Computed values

thermal atomic layer deposition of copper on Cu(111) with copper acetylacetonate (Cu(acac)2) followed by HI and then H2, doses: 10 Pa for 2 s then 100 Pa for 10 s then 100 Pa for 10 s, with 5 s purges, acac: acetylacetonate | a mean-field microkinetic model on r2SCAN+rVV10//rev-vdW-DF2 (worse than guessing on published processes) (remark: this model missed its lab check; the precursor already loosens a ligand as it lands; the model has no sink for the precursor's carbon, so any that stays limits growth; self-limited growth) | net Cu growth per cycle at 100 °C: 0.52 atoms/nm² | net Cu growth per cycle at 200 °C: 0.27 atoms/nm² | net Cu growth per cycle at 300 °C: 2.9 atoms/nm² | net Cu growth per cycle at 400 °C: 3.2 atoms/nm²
thermal ALD of CuAl2 on Al-terminated θ-CuAl2(001) from [Cu(iPr-amd)]2, then AlH(CH3)2, doses: 10 Pa for 2 s then 100 Pa for 10 s, with 5 s purges, iPr-amd: N,N'-diisopropylacetamidinate | a mean-field microkinetic model on RPBE//rev-vdW-DF2 (worse than guessing on published processes) (remark: this model missed its lab check; the precursor already loosens a ligand as it lands; the model has no sink for the precursor's carbon, so any that stays limits growth; saturation is unsure, as dense layers rebuild the surface; the cycles deposit an excess of the co-reactant's metal, with solid AlN favoured; the co-reactant alone keeps depositing its own metal) | net Cu growth per cycle at 200 °C: 0.00 atoms/nm² | net Cu growth per cycle at 400 °C: 0.011 atoms/nm²